Calculated properties

an As dangling bond (backed by two Ga and one Al) near the interface of Al2O3 on As-terminated GaAs(001), 1.0 Å into the GaAs from interface 2, the lower As-terminated (001) face of GaAs against Al2O3, total charge 0, reaction: As-H → bare As + H on a nearby anion by HISS + transition-state theory with a kT/h prefactor (remark: one path at one site in one model; not checked against measurements) => log₁₀ of the forward reaction rate (s⁻¹) including zero-point energy at 125 °C -12.3, log₁₀ of the forward reaction rate (s⁻¹) including zero-point energy at 400 °C -1.8, log10 kr (s⁻¹, ZPE-corrected, T = 125 °C) 6.5, log10 kr (s⁻¹, ZPE-corrected, T = 400 °C) 9.3
missing O atom near the interface of Al2O3 on In0.5Ga0.5As(001) terminated by cations, 2.0 Å into the amorphous Al2O3 from interface 1, the upper cation-terminated (001) face of In0.5Ga0.5As against Al2O3, total charge 0, reaction: the O vacancy + H2 → 2 H on its cations by r²SCAN+rVV10 + transition-state theory with a kT/h prefactor (remark: one path at one site in one model; not checked against measurements) => log₁₀ of the forward reaction rate (s⁻¹) including zero-point energy at 125 °C 3.9, log₁₀ of the forward reaction rate (s⁻¹) including zero-point energy at 400 °C 7.8, log10 kr (s⁻¹, ZPE-corrected, T = 125 °C) -8.9, log10 kr (s⁻¹, ZPE-corrected, T = 400 °C) 0.2
interface-adjacent O vacancy for o-Hf0.5Zr0.5O2(100) on a-Al2O3, 0.8 Å into the orthorhombic Hf0.5Zr0.5O2 from interface 1, total charge +1, reaction: H in the O vacancy → the vacancy + H on a nearby anion by r²SCAN + transition-state theory with a kT/h prefactor (remark: one path at one site in one model; a higher saddle may be missing; not checked against measurements) => log₁₀ of the forward reaction rate (s⁻¹) including zero-point energy at 125 °C -37.2, log₁₀ of the forward reaction rate (s⁻¹) including zero-point energy at 400 °C -16.5
O vacancy near the interface of SiO2 on Si-strained Si0.75Ge0.25(001), 0.9 Å into the Si0.75Ge0.25 from interface 1, total charge 0, reaction: among the atoms of Si-Si + NH3, a step that breaks N-H and forms Si-H by RPBE + transition-state theory with a kT/h prefactor (remark: one path at one site in one model; a more direct path may be much lower; not checked against measurements) => log₁₀ of the forward reaction rate (s⁻¹) including zero-point energy at 125 °C 6.8, log₁₀ of the forward reaction rate (s⁻¹) including zero-point energy at 400 °C 9.5, log10 kr (s⁻¹, ZPE-corrected, T = 125 °C) 4.3, log10 kr (s⁻¹, ZPE-corrected, T = 400 °C) 8.0
Si₂Ge≡Ge• centre near the SiO2/relaxed Si0.5Ge0.5(001) interface, 0.5 Å into the Si0.5Ge0.5 from interface 2, total charge 0, reaction: Ge-H + H2O → Ge-OH + H2 by r²SCAN + transition-state theory with a kT/h prefactor (remark: one path at one site in one model; not checked against measurements) => log₁₀ of the forward reaction rate (s⁻¹) including zero-point energy at 125 °C -12.9, log₁₀ of the forward reaction rate (s⁻¹) including zero-point energy at 400 °C -2.1
V_O near the a-SiO2/1L-MoS2 interface, 3.2 Å into the amorphous SiO2 from interface 1, total charge +1, reaction: Si-H-Si → Si-Si + H on a nearby anion by HSE06+D3(BJ) + transition-state theory with a kT/h prefactor (remark: one path at one site in one model; not checked against measurements) => log₁₀ of the forward reaction rate (s⁻¹) including zero-point energy at 125 °C -14.4, log₁₀ of the forward reaction rate (s⁻¹) including zero-point energy at 400 °C -3.0
a Si dangling bond (backed by two Si and one O) near the interface of HfSiO4 on Si(001), 0.7 Å into the Si from interface 1, the upper (001) face of Si against HfSiO4, total charge 0, reaction: Si• + HF → Si-F + H by HISS + transition-state theory with a kT/h prefactor (remark: one path at one site in one model; the released atom ends up bonded, not free; not checked against measurements) => log₁₀ of the forward reaction rate (s⁻¹) including zero-point energy at 125 °C -0.3, log₁₀ of the forward reaction rate (s⁻¹) including zero-point energy at 400 °C 5.3, log10 kr (s⁻¹, ZPE-corrected, T = 125 °C) -12.6, log10 kr (s⁻¹, ZPE-corrected, T = 400 °C) -2.0
V_O near the interface of m-HfO2 (001) over amorphous SiO2, 6.0 Å into the amorphous SiO2 from interface 1, total charge 0, reaction: Si-Si + NH3 → Si-NH2 + H-Si by HISS + transition-state theory with a kT/h prefactor (remark: one path at one site in one model; not checked against measurements) => log₁₀ of the forward reaction rate (s⁻¹) including zero-point energy at 125 °C -11.9, log₁₀ of the forward reaction rate (s⁻¹) including zero-point energy at 400 °C -1.6, log10 kr (s⁻¹, ZPE-corrected, T = 125 °C) -17.2, log10 kr (s⁻¹, ZPE-corrected, T = 400 °C) -4.7